{"compound": "Cu2Co3Se4", "space_group": "P-4m2", "method": "r²SCAN", "volume per atom [A^3/atom]": 19}
{"compound": "Li2Dy2O(PO4)2", "space_group": "I-42m, #121", "method": "r²SCAN", "volume per atom [A^3/atom]": 12}